Simulation summary

HgGe₂Br₆ in P3̄m1
functional: rSCAN
remark: doubtful: it includes the strain energy of another functional's geometry
formation enthalpy: -0.7 eV atom⁻¹

LiZr in P4/nmm
functional: PET-OMat-S (machine-learned potential)
formation enthalpy: 0.1 eV atom⁻¹

Pt3NiGe2Si2 in Pm
functional: SCAN
remark: doubtful: it includes the strain energy of another functional's geometry
formation enthalpy: -0.6 eV atom⁻¹

Ge₂BiSbSe₅ in R3m
functional: LDA
formation enthalpy: -0.2 eV atom⁻¹

LuTaO4 in P-4m2
functional: LAK
formation enthalpy: -3.4 eV atom⁻¹

γ-CuI
functional: PET-OMat-S (machine-learned potential)
remark: doubtful: it includes the strain energy of another functional's geometry
formation enthalpy: -0.2 eV atom⁻¹
expt.: formation enthalpy -67.8 kJ/mol, or -0.351 eV/atom (marshite, 298 K)

Hf2Ti3N5 in I4/mmm
functional: PBE
remark: doubtful: it includes the strain energy of another functional's geometry
formation enthalpy: -1.7 eV atom⁻¹

MoReTe₄ in Pm
functional: r2SCAN+rVV10+SOC
remark: doubtful: it includes the strain energy of another functional's geometry
formation enthalpy: -0.1 eV atom⁻¹

LuAuGe in P63mc
functional: AM05
formation enthalpy: -0.8 eV atom⁻¹

AlIn₃P₂Sb₂ in Amm2
functional: PBE+D3(BJ)
formation enthalpy: -0.1 eV atom⁻¹

AlCdInO4 in R3m
functional: SevenNet-0 (machine-learned potential)
formation enthalpy: -1.9 eV atom⁻¹

BiSnNb in Cc
functional: LDA
remark: doubtful: it includes the strain energy of another functional's geometry
formation enthalpy: -0.1 eV atom⁻¹

Sn₃HfO₈ in Pmmm
functional: MACE-MPA-0 (machine-learned potential)
formation enthalpy: -2.3 eV atom⁻¹

TaReS2Te2 in P3m1
functional: optB88-vdW
formation enthalpy: -0.4 eV atom⁻¹

Ti₂HfBa₃O₉ in Amm2
functional: SCAN
remark: doubtful: it includes the strain energy of another functional's geometry
formation enthalpy: -3.6 eV atom⁻¹

RuCaO₂S in P4/mmm
functional: MACE-MPA-0 (machine-learned potential)
formation enthalpy: -1.3 eV atom⁻¹